V3S4 in P63/m, #176 | r2SCAN | spectral position of the reflectivity minimum 600 nm | reflectance at the dip minimum 29 %
RhGa in P213, #198 | r2SCAN | spectral position of the reflectivity minimum 460 nm | reflectance at the dip minimum 38 %
Zr3RuIr2Ga3 in P-62m, #189 | r2SCAN | spectral position of the reflectivity minimum 700 nm | reflectance at the dip minimum 39 %
La2ZnGe3 in Fmmm, #69 | r2SCAN | spectral position of the reflectivity minimum 450 nm | reflectance at the dip minimum 42 %